HSE06 gives As on Si's site in α-quartz SiO2 (P3221) (charge 0, spin 1/2, about C2 symmetry, nucleus: Si with 4 O at 1.61 to 1.62 Å, 4.73 Å from the atom with the most spin, mean of 2 alike) (remark: this charge is never the stable one) a net unpaired spin inside the atomic Voronoi polyhedron of 0.000 electrons.